{"compound": "a single Ru adatom on Cu(100) with Co in a quarter of its top layer", "method": "PBEsol", "remark": "the added element's arrangement is assumed", "energy change on exchange with a surface atom [eV]": -0.456}